DFT results

| crystal | symmetry | functional | interband part of Im ε(ω) at a photon energy of 0.5 eV | interband part of Im ε(ω) at a photon energy of 0.75 eV | interband part of Im ε(ω) at a photon energy of 1 eV | interband part of Im ε(ω) at a photon energy of 1.25 eV | interband part of Im ε(ω) at a photon energy of 1.5 eV | interband part of Im ε(ω) at a photon energy of 2 eV |
|---|---|---|---|---|---|---|---|---|
| Mg3Zn2In | P4/mmm | r2SCAN | 84 | 49 | 43 | 26 | 15 | 15 |
| HfNi5 | P6/mmm | r2SCAN | 101 | 74 | 47 | 42 | 34 | 23 |
| SrCaPt8B2 | P6/mmm | r2SCAN | 47 | 39 | 34 | 37 | 28 | 20 |
| HfCu2Au8 | C2/m | r2SCAN | 64 | 53 | 46 | 44 | 36 | 20 |